DFT results

wurtzite AlN (space group P63mc), Pt on Al's site, charge +1, spin 1, about C3v symmetry, nucleus: Al with 4 N at 1.88 to 1.94 Å, 3.22 Å from the atom with the most spin, mean of 3 alike by DD-PBE0 on HSE06 geometries (remark: the isotropic part lacks core polarization) → a_iso(²⁷Al) 4.08 MHz, ²⁷Al dipolar hyperfine coupling b (A∥ = a_iso + 2b) 0.55 MHz